First-principles data

BiSb3Te6 (010) in #11, 8.5 Å thick / r2SCAN meta-GGA / electron affinity χ 4.2 eV
LuSi2NbO8 in #82, substitutional Ge on the Si site (Ge(Si)) (site 2 of 2), 1 of 8 replaced / SevenNet-0 (machine-learned potential) / substitution energy 3.2 eV
Fe6Cr2MoMn3 in Immm / DFT (PBEsol) / calculated band gap E_g 0.0 eV
Y6Rh5Ga in C2/m, neutral C interstitial, 24-atom cell, from the pure elements / HSE06 hybrid DFT (remark: doubtful: it includes the strain energy of another functional's geometry) / energy of formation 0.8 eV